Compound	Space group	Functional	ΔH_f [eV atom⁻¹]
FeRhO2(SO4)	C2	r2SCAN+U+rVV10	-1.29
Cs3RuO2	P42/mnm	DFT-r2SCAN	-0.90
ZrRu2O5	Cmcm	DFT-r2SCAN	-1.79
tungsten monophosphide (WP)	I4_1md, no. 109	DFT-r2SCAN	-0.38
strontium molybdenum oxide (SrMo2O4)	P-1, no. 2	r2SCAN+rVV10	-2.37
InMo2N3	P21	r2SCAN+rVV10	-0.50
YFeCo3Ni intermetallic	P-6m2, no. 187	DFT-r2SCAN	-0.09
nickel palladium oxide (NiPd2O3)	Cm, no. 8	r2SCAN+U	-0.74
iron gallium oxide (Fe3Ga5O12)	P2_1, no. 4	DFT-r2SCAN	-1.91
AlGeTaO6	P42nm	r2SCAN+U	-2.81
bismuth indium telluride (Bi3InTe6)	R3m, no. 160	r2SCAN+rVV10	-0.29
BAsF6	P-1, no. 2	r2SCAN+rVV10	-2.64
palladium monocarbide (PdC)	P-1, no. 2	r2SCAN+rVV10	0.07
Li2Au5Al intermetallic	Pbam, no. 55	DFT-r2SCAN	-0.46
Rb3K3P2	P3m1	DFT-r2SCAN	-0.32
ThZr2Se3S3	C2/m, no. 12	r2SCAN+rVV10	-1.79
Ag3AlGe2	Pmma	DFT-r2SCAN	0.00
lanthanum hafnium oxide (LaHfO)	Pmma, no. 51	DFT-r2SCAN	-2.02
barium nickel titanium oxide (BaNi2TiO6)	I4/mcm, no. 140	r2SCAN+U	-1.91
tin vanadium oxide (Sn2VO5)	P2_1/c, no. 14	r2SCAN+U+rVV10	-2.08
yttrium manganese oxide (YMn3O5)	P6_3/mmc, no. 194	DFT-r2SCAN	-2.51
breathing pyrochlore CuInCr4S8	-	DFT-r2SCAN	-0.98
strontium copper oxide (SrCu3O3)	P1, no. 1	DFT-r2SCAN	-1.23
copper zirconate (CuZrO3)	P-1, no. 2	DFT-r2SCAN	-2.52